CaYPd4Zn2 (space group P-6m2)
functional: MACE-MPA-0 (machine-learned potential)
single-crystal elastic constant C44: 27.80 GPa
Poisson's ratio (Voigt–Reuss–Hill average): 0.306
longitudinal wave speed c_L in a polycrystal: 3.799 km s⁻¹
transverse sound velocity v_t of the polycrystalline aggregate: 2.007 km s⁻¹
Debye temperature from elastic wave velocities: 248.5 K

tetragonal C4 Ti1 V4 (space group I4/m)
functional: PET-OMAD-S (machine-learned potential)
single-crystal elastic constant C44: 117.9 GPa
Poisson's ratio (Voigt–Reuss–Hill average): 0.238
longitudinal wave speed c_L in a polycrystal: 8.898 km s⁻¹
transverse sound velocity v_t of the polycrystalline aggregate: 5.214 km s⁻¹
Debye temperature from elastic wave velocities: 802.7 K

cubic Al1 Ir1 Mg1 Zr1 (space group F-43m)
functional: r2SCAN
single-crystal elastic constant C44: 102.8 GPa
Poisson's ratio (Voigt–Reuss–Hill average): 0.305
longitudinal wave speed c_L in a polycrystal: 5.366 km s⁻¹
transverse sound velocity v_t of the polycrystalline aggregate: 2.844 km s⁻¹
Debye temperature from elastic wave velocities: 371.4 K

cubic Ag1 Ba1 Pd1 Sr1 (space group F-43m)
functional: HISS
single-crystal elastic constant C44: 9.27 GPa
Poisson's ratio (Voigt–Reuss–Hill average): 0.322
longitudinal wave speed c_L in a polycrystal: 2.778 km s⁻¹
transverse sound velocity v_t of the polycrystalline aggregate: 1.425 km s⁻¹
Debye temperature from elastic wave velocities: 151.8 K

tetragonal In1 P1 (space group P4_2/mnm)
functional: PET-OMAD-S (machine-learned potential)
single-crystal elastic constant C44: 22.49 GPa
Poisson's ratio (Voigt–Reuss–Hill average): 0.342
H_V (empirical estimate): 3.168 GPa
longitudinal wave speed c_L in a polycrystal: 4.404 km s⁻¹
transverse sound velocity v_t of the polycrystalline aggregate: 2.156 km s⁻¹
Debye temperature from elastic wave velocities: 240.9 K
lab value: In1 P1 (F-43m): microindentation hardness 4.1 GPa, longitudinal speed of sound 5.13 km/s; In1 P1 (zincblende, F-43m): Poisson's ratio 0.37 (single crystal, 300 K, stress and strain within (111) plane, derived from measured elastic constants, ultrasound velocity), transverse speed of sound 3.1 km/s (300 K), Debye temperature 321 K (0 K)

tetragonal Co3 O4 Sr1 (space group P4/mmm)
functional: SevenNet-l3i5 (machine-learned potential)
single-crystal elastic constant C44: 14.63 GPa
maximum phonon frequency at Γ (simulation cell): 511.4 cm-1
Poisson's ratio (Voigt–Reuss–Hill average): 0.364
longitudinal wave speed c_L in a polycrystal: 5.262 km s⁻¹
transverse sound velocity v_t of the polycrystalline aggregate: 2.430 km s⁻¹
Debye temperature from elastic wave velocities: 335.7 K

hexagonal Cu1 Ge2 La2 Pt1 (space group P-6m2)
functional: PET-OMat-S (machine-learned potential)
single-crystal elastic constant C44: 27.95 GPa
Poisson's ratio (Voigt–Reuss–Hill average): 0.350
longitudinal wave speed c_L in a polycrystal: 3.697 km s⁻¹
transverse sound velocity v_t of the polycrystalline aggregate: 1.775 km s⁻¹
Debye temperature from elastic wave velocities: 209.7 K

tetragonal O4 Pb1 Sr2 (space group I4/mmm)
functional: SevenNet-l3i5 (machine-learned potential)
single-crystal elastic constant C44: 38.09 GPa
Poisson's ratio (Voigt–Reuss–Hill average): 0.293
longitudinal wave speed c_L in a polycrystal: 4.998 km s⁻¹
transverse sound velocity v_t of the polycrystalline aggregate: 2.702 km s⁻¹
Debye temperature from elastic wave velocities: 350.6 K

CuInSn (space group P63mc)
functional: PET-OMat-S (machine-learned potential)
single-crystal elastic constant C44: 20.82 GPa
Poisson's ratio (Voigt–Reuss–Hill average): 0.373
longitudinal wave speed c_L in a polycrystal: 3.112 km s⁻¹
transverse sound velocity v_t of the polycrystalline aggregate: 1.400 km s⁻¹
Debye temperature from elastic wave velocities: 167.1 K

rhombohedral Co1 La2 Sn1 (space group R3m)
functional: PET-OMat-S (machine-learned potential)
single-crystal elastic constant C44: 23.49 GPa
Poisson's ratio (Voigt–Reuss–Hill average): 0.280
longitudinal wave speed c_L in a polycrystal: 2.649 km s⁻¹
transverse sound velocity v_t of the polycrystalline aggregate: 1.464 km s⁻¹
Debye temperature from elastic wave velocities: 163.4 K

tetragonal Au3 Cs1 Rb2 (space group P4/mmm)
functional: PET-OMat-S (machine-learned potential)
single-crystal elastic constant C44: 6.90 GPa
Poisson's ratio (Voigt–Reuss–Hill average): 0.251
longitudinal wave speed c_L in a polycrystal: 1.796 km s⁻¹
transverse sound velocity v_t of the polycrystalline aggregate: 1.036 km s⁻¹
Debye temperature from elastic wave velocities: 101.4 K

Ti2Cu2Si2AsP (space group P4mm)
functional: PET-OMat-S (machine-learned potential)
single-crystal elastic constant C44: 71.71 GPa
Poisson's ratio (Voigt–Reuss–Hill average): 0.265
longitudinal wave speed c_L in a polycrystal: 6.193 km s⁻¹
transverse sound velocity v_t of the polycrystalline aggregate: 3.502 km s⁻¹
Debye temperature from elastic wave velocities: 478.5 K

tetragonal Ga3 Mg1 Pt1 (space group I4mm)
functional: PET-OMAD-S (machine-learned potential)
single-crystal elastic constant C44: 33.35 GPa
Poisson's ratio (Voigt–Reuss–Hill average): 0.351

tetragonal Al1 Ba1 Bi2 Li1 (space group I-4m2)
functional: PET-OMat-S (machine-learned potential)
single-crystal elastic constant C44: 10.16 GPa
Poisson's ratio (Voigt–Reuss–Hill average): 0.323
longitudinal wave speed c_L in a polycrystal: 2.752 km s⁻¹
transverse sound velocity v_t of the polycrystalline aggregate: 1.408 km s⁻¹
Debye temperature from elastic wave velocities: 150.1 K

rhombohedral Cu4 Pd1 Y1 (space group R3m)
functional: PBEsol
single-crystal elastic constant C44: 55.95 GPa
Poisson's ratio (Voigt–Reuss–Hill average): 0.326
longitudinal wave speed c_L in a polycrystal: 4.806 km s⁻¹
transverse sound velocity v_t of the polycrystalline aggregate: 2.441 km s⁻¹
Debye temperature from elastic wave velocities: 333.0 K

cubic Au1 Ba1 P1 Sr1 (space group F-43m)
functional: PBEsol
single-crystal elastic constant C44: 20.99 GPa
Poisson's ratio (Voigt–Reuss–Hill average): 0.267
longitudinal wave speed c_L in a polycrystal: 3.444 km s⁻¹
transverse sound velocity v_t of the polycrystalline aggregate: 1.942 km s⁻¹
Debye temperature from elastic wave velocities: 213.7 K

tetragonal Al4 Cu1 Ta1 (space group P4/mmm)
functional: MACE-MPA-0 (machine-learned potential)
single-crystal elastic constant C44: 77.03 GPa
Poisson's ratio (Voigt–Reuss–Hill average): 0.380

tetragonal Ba1 Ge2 Ni2 O7 (space group I4/mmm)
functional: rigid-ion Morse (force field)
remark: not the ground state
single-crystal elastic constant C44: 132.1 GPa
Poisson's ratio (Voigt–Reuss–Hill average): 0.292
longitudinal wave speed c_L in a polycrystal: 6.977 km s⁻¹
transverse sound velocity v_t of the polycrystalline aggregate: 3.779 km s⁻¹
Debye temperature from elastic wave velocities: 569.1 K

tetragonal Ir1 Pt1 W2 (space group P4/mmm)
functional: PET-OMAD-S (machine-learned potential)
single-crystal elastic constant C44: 207.7 GPa
Poisson's ratio (Voigt–Reuss–Hill average): 0.267
longitudinal wave speed c_L in a polycrystal: 5.187 km s⁻¹
transverse sound velocity v_t of the polycrystalline aggregate: 2.925 km s⁻¹
Debye temperature from elastic wave velocities: 393.8 K

tetragonal Pd6 Sc1 Zr1 (space group P4/mmm)
functional: PET-OMat-S (machine-learned potential)
single-crystal elastic constant C44: 92.84 GPa
Poisson's ratio (Voigt–Reuss–Hill average): 0.300
longitudinal wave speed c_L in a polycrystal: 5.025 km s⁻¹
transverse sound velocity v_t of the polycrystalline aggregate: 2.688 km s⁻¹
Debye temperature from elastic wave velocities: 353.5 K

trigonal Ba1 O6 Pt1 Se1 (space group P312)
functional: PET-OMat-S (machine-learned potential)
single-crystal elastic constant C44: 35.16 GPa
Poisson's ratio (Voigt–Reuss–Hill average): 0.315
longitudinal wave speed c_L in a polycrystal: 4.937 km s⁻¹
transverse sound velocity v_t of the polycrystalline aggregate: 2.567 km s⁻¹
Debye temperature from elastic wave velocities: 346.9 K

Ta2Nb3CN4 (space group P3m1)
functional: MACE-MPA-0 (machine-learned potential)
single-crystal elastic constant C44: 91.34 GPa
Poisson's ratio (Voigt–Reuss–Hill average): 0.331
longitudinal wave speed c_L in a polycrystal: 7.106 km s⁻¹
transverse sound velocity v_t of the polycrystalline aggregate: 3.572 km s⁻¹
Debye temperature from elastic wave velocities: 535.6 K

Ga3AlN3P (space group R3m)
functional: MACE-MPA-0 (machine-learned potential)
single-crystal elastic constant C44: 52.40 GPa
Poisson's ratio (Voigt–Reuss–Hill average): 0.270
H_V (empirical estimate): 9.009 GPa
longitudinal wave speed c_L in a polycrystal: 6.305 km s⁻¹
transverse sound velocity v_t of the polycrystalline aggregate: 3.542 km s⁻¹
Debye temperature from elastic wave velocities: 492.9 K

tetragonal Cd1 Sn4 Te5 (space group I4/mmm)
functional: PET-OMat-S (machine-learned potential)
single-crystal elastic constant C44: 12.08 GPa
Poisson's ratio (Voigt–Reuss–Hill average): 0.282
longitudinal wave speed c_L in a polycrystal: 3.260 km s⁻¹
transverse sound velocity v_t of the polycrystalline aggregate: 1.795 km s⁻¹
Debye temperature from elastic wave velocities: 187.4 K